First-principles data

- second transition state in the aqueous cleavage of the Si-Si bond of SiH2(OH)-SiH2OH (a cluster model of silicon) by OH⁻, 3 further explicit waters, etchant at 1 mol/L, associative path; at this point: Si-Si breaks: B3LYP-D4/C-PCM Si–Si distance to the leaving group 2.886 Å, imaginary-mode frequency νi (magnitude) 133 1/cm